First-principles data

- WNb2Si3Ge3 [C2]: WC (remark: doubtful: it includes the strain energy of another functional's geometry) enthalpy of mixing ΔH_mix from the C222 end members Nb2WSi6 and Nb2WGe6 24.68 meV/atom